Calculated properties

When CdGaAsS (space group Pmn2$_{1}$, no. 31) is calculated with HSE06, the calculated E$_{g}$^dir is 1.49 eV.